LuGa3O6 (Cm) (+1.2% biaxial strain in the (010) plane) was studied in DFT-PBE, where its m_e* equals 0.26 mₑ.
tetragonal HfZr4O10 (I4/mmm) (-2.25% biaxial strain in the (001) plane, other dimensions held) was studied in DFT-PBEsol, where its m_e* equals 0.69 mₑ.
KCr3O8 (C2/m) (+2% uniaxial strain along [001], other dimensions held) was studied in DFT-PBEsol (remark: doubtful: the gap is so narrow that the bands may be inverted), where its m_e* equals 1.07 mₑ.
AlNbO4 (P-4m2) was studied in DFT-r2SCAN (remark: doubtful), where its m_e* equals 0.75 mₑ.
SiO2 (I4/mmm) (+0.5% biaxial strain in the (001) plane) was studied in DFT-PBE, where its m_e* equals 0.58 mₑ. When SiO2 (amorphous) is measured, the electron mass is 0.5 m_e (film, tunnelling effective mass, thermally grown thin oxide, Fowler-Nordheim tunnelling).
Within DFT-PBE, orthorhombic Na2TeO3 (Pma2) (+1.5% uniaxial strain along [100], other dimensions held) is found to have a m_e* of 1.02 mₑ.
rhombohedral MgCdSn2O6 (R3) was studied in AM05, where its m_e* equals 0.21 mₑ.
Within DFT (LDA), a sheet of AuBr is found to have a m_e* of 1.78 mₑ.
rhombohedral GeBi2Te4 (R-3m) (at 4.5 GPa) was studied in DFT-PBE (remark: doubtful: the gap is so narrow that the bands may be inverted), where its m_e* equals 0.04 mₑ.
γ-InSe (R3m) (+0.8% uniaxial strain along [11-20]) was studied in PBE+D3(BJ) (remark: doubtful: the gap is so narrow that the bands may be inverted), where its m_e* equals 0.06 mₑ. In the lab, unstrained InSe (γ, R3m) shows an electron mass of 0.141 m_e (in the basal plane, cyclotron resonance).
Within DFT (LDA), TaNbO5 (P2/m) is found to have a m_e* of 1.37 mₑ.
Within DFT (LDA), Cs2In2Br3F3 (R3m) (+1.2% biaxial strain in the (0001) plane) is found to have a m_e* of 0.63 mₑ.
rhombohedral Mg6S4TeSe (R3) was studied in GLLB-SC, where its m_e* equals 0.29 mₑ.
monoclinic SnGe2SiO8 (C2/m) (-1% biaxial strain in the (001) plane) was studied in DFT-PBEsol, where its m_e* equals 0.27 mₑ.
rhombohedral MoAsF (R3m) was studied in rVV10, where its m_e* equals 0.97 mₑ.
α-Si3N4 (P31c) (-0.5% biaxial strain in the (0001) plane) was studied in GFN1-xTB (tight binding), where its m_e* equals 0.91 mₑ. When Si3N4 (amorphous) is measured, the electron mass is 0.5 m_e (film, approximate value).
orthorhombic Li2AgAuPd2O4 (Pmm2) was studied in PW91 (remark: doubtful), where its m_e* equals 0.85 mₑ.
Within revPBE, tetragonal PbSrHf2O6 (I-42m) (remark: doubtful) is found to have a m_e* of 0.47 mₑ.
rhombohedral InSbNAs (R3m) was studied in DFT-PBE (remark: doubtful: the gap is so narrow that the bands may be inverted), where its m_e* equals 0.07 mₑ.
Within DFT-PBE, tetragonal BNbO4 (I4_1/amd) (+1.5% shear strain between [110] and [001]) is found to have a m_e* of 5.78 mₑ.
tetragonal Ca2HfZrO6 (I4/m) was studied in DFT-PBEsol, where its m_e* equals 0.85 mₑ.
Rb2PtS2 (Immm) (-2.4% uniaxial strain along [100]) was studied in DFT-PBE, where its m_e* equals 0.69 mₑ.
GaAs (+4.5% shear strain between [110] and [001]) was studied in DFT (LDA) (remark: doubtful: the gap is so narrow that the bands may be inverted), where its m_e* equals 0.02 mₑ. Experiment gives unstrained GaAs (zinc blende, F-43m) an electron mass of 0.067 m_e (0 K).
Within DFT-PBE, rhombohedral Ge2SnN4 (R3m) is found to have a m_e* of 0.12 mₑ.